Calculated properties

Al3In3S2Te4 (Cm, no. 8) / HSE06+D3 / mean distance from S to its 3 nearest neighbours: 2.446 Å
NbIrNiZn (I-4m2), Pt substituting for Ni, 1 in 8 / MACE-MPA-0 (machine-learned potential) / substitution energy: -0.56 eV
Se8TeO3 (C2, no. 5) / rev-vdW-DF2 (remark: doubtful: the cell and its end members may not have kept one structure) / energy of mixing from Se2Te and Se2O in the C2 structure: 63.82 meV/atom
Sr2CaInN (P4/mmm), Hf substituting for Sr, 1 in 12 / TM (remark: doubtful: it includes the strain energy of another functional's geometry) / substitution energy: -1.21 eV
Y8PTe4Se3 (R-3m, no. 166) / LDA / density of states within about 0.4 eV of the Fermi level: 0.393 states/eV per atom
UReB4 (Cmmm), (010) surface, 13.9 Å film / r2SCAN / density of states within about 0.2 eV of the Fermi level: 0.614 states/eV per atom
Ga2BaGe2(100) surface (I4/mmm, no. 139), 13.4 Å film / HSE12s / work function: 3.85 eV
Y6GaSn2 (P-62m), (10-10) surface, 7.1 Å film / PBEsol / surface energy: 1.18 J/m²